Simulation summary

r²SCAN predicts that monoclinic Y2Cr4Ge3C3 (C2/c) has a plasma energy of 1.71 eV, an rms band velocity at the Fermi level of 3.19 ×10⁵ m/s, a bulk resistivity × electron mean free path of 60.3 ×10⁻¹⁶ Ω m², a lowest free-carrier plasma energy of 0.89 eV, a maximum plasma frequency of 2.12 eV and a ρλ along the most favorable axis of 42.6 ×10⁻¹⁶ Ω m².
r²SCAN gives tetragonal PdPt5Bi (P4/mmm) a theoretical electronic band gap of 0.00 eV.
r²SCAN+U gives tetragonal CuMnWO6 (P42nm) a mass density of 7.15 g/cm3.
r²SCAN predicts that monoclinic Na5TlS4 (P21/m) has an effective mass of electrons of 0.40 m₀.
r²SCAN predicts that monoclinic LaAg2F6 (C2/m) has a formation energy from the elements of -2.60 eV atom⁻¹.
r²SCAN+rVV10 predicts that monoclinic La6Sb3P2Te (C2/m) has an elastic modulus c11 of 147 GPa, an elastic modulus c12 of 22.3 GPa, an elastic modulus c13 of 25.4 GPa, an elastic modulus c22 of 111 GPa, an elastic modulus c23 of 59.7 GPa and an elastic modulus c33 of 108 GPa.
r²SCAN predicts that Y2Cu3Zn5 (P-4m2) has a CIELAB lightness L* of 87, a redness (a*) of -1, a b* value of 23 and a CIELAB chroma of 23.
r²SCAN with spin–orbit coupling gives monoclinic SrCa5Sb4 (C2/m) a spin-splitting energy ΔE (VB) of 0.00 meV, a spin-splitting parameter α of the valence band of 0.00 eV Å, a conduction band spin-splitting energy of 0.00 meV and a spin-splitting parameter α of the conduction band of 0.00 eV Å.
r²SCAN+rVV10 predicts that trigonal La2CeP3 (P-3m1) has a magnetic moment of 0.14 μB per atom.
r²SCAN predicts that orthorhombic NbAsO4 (Pna21) has a bulk/shear modulus ratio of 1.55, a longitudinal sound velocity of 5.06 km/s, a S-wave velocity VS of 2.98 km/s, a mean sound velocity vm of 3.30 km/s, a Debye temp. of 414 K and a theoretical minimum κL of 1.1 W/m·K.
r²SCAN+rVV10 predicts that triclinic C23H18Ag2N12 (P1) has an energy above the convex hull of 310 meV per atom, a cohesive energy of 5.01 eV atom⁻¹ and a mass density of 1.79 g/cm3.
r²SCAN predicts that tetragonal CaNiAsN (P4/nmm) has a worst-axis resistivity scaling figure of merit ρ0 × λ of 411 ×10⁻¹⁶ Ω m².
r²SCAN+rVV10 predicts that rhombohedral Sr3P2S8 (R-3c) has a me* in the ab plane of 2.5 m₀ and a me* along c of 0.65 m₀.
r²SCAN+rVV10 predicts that tetragonal Mg2InBi (P4/mmm) has a formation energy from the elements of -0.11 eV atom⁻¹.
HSE predicts that trigonal AcNiOsO6 (P312) has a theoretical electronic band gap of 1.29 eV.
r²SCAN predicts that tetragonal SrCaLa2Co (P4/mmm) has a lanthanum 5d occupation number per atom of 2.5, an occupied La 5d band centre relative to EF of -1.33 eV, a lanthanum 4f occupation number per atom of 0.2, an occupied La 4f band centre relative to EF of -1.16 eV, a cobalt 3d occupation number per atom of 8.0 and an occupied Co 3d band centre relative to EF of -1.58 eV.
r²SCAN+U+rVV10 predicts that triclinic PbCrSn2Cl8 (P-1) has an energy above the convex hull of 70 meV per atom, a mass density of 3.86 g/cm3 and a ΔEf with SOC of -1.154 eV atom⁻¹.
r²SCAN gives CrMn3Co4 (I4/mmm) an EFG tensor eigenvalue Vzz for Cr of 0.40 ×10²¹ V/m², an asymmetry parameter of the electric field gradient at Cr of 0.00, an absolute value of eQV_zz/h at the chromium nucleus of 1.44 MHz, a highest ν_NQR(Cr) of 0.718 MHz, an EFG tensor eigenvalue Vzz for Co of 1.66 ×10²¹ V/m² and an asymmetry parameter of the electric field gradient at Co of 0.71.
r²SCAN+rVV10 gives W2MoS6 (P3m1) an effective mass of electrons of 0.72 m₀.
r²SCAN gives cubic Zr7Bi (Fm-3m) an electronic density of states at the Fermi level N(EF) of 1.28 per eV per atom.
r²SCAN+rVV10 gives rhombohedral indium iodate (R-3) an average partial charge on indium by Bader partitioning of 2.10 e, an average partial charge on iodine by Bader partitioning of 2.73 e and an average partial charge on oxygen by Bader partitioning of -1.14 e.
r²SCAN+rVV10 predicts that triclinic C18H6F18N2 (P-1) has an energy offset between the first and second valence bands of 0.02 eV.
Experimentally, Li2WO4 (R-3) has a Debye temperature of 205 K (powder, X-ray diffraction). r²SCAN gives lithium tungstate(IV) a bulk/shear modulus ratio of 2.54, a longitudinal sound velocity of 4.46 km/s, a S-wave velocity VS of 2.27 km/s, a mean sound velocity vm of 2.54 km/s, a Debye temp. of 348 K and a theoretical minimum κL of 1.1 W/m·K.
r²SCAN predicts that tetragonal EuIr4B4 (P42/n) has an absolute value of eQV_zz/h at the boron nucleus of 1.37 MHz and a highest ν_NQR(B) of 0.733 MHz.